DFT results

## VS2, 2D form, keeping the NbS2 lattice
DFT-PBEsol results
average nearest-neighbour interatomic distance: 2.387 angstrom
thickness excluding van der Waals radii: 2.872 angstrom
average of the 6 shortest interatomic distances from the V site: 2.387 angstrom

## MoSSe, 2D form
PET-MAD-S 1.6 (machine-learned potential) results
mean 2D Young's modulus: 108.2 N/m